- CuAg4(110) surface (#123), 8.0 Å film: GGA-PBEsol calculated band gap 0.0 eV
- AuPtCa2N (#123), P at the N position, 1 in 8: r²SCAN+SOC (remark: doubtful: it includes the strain energy of another functional's geometry) substitution energy 0.8 eV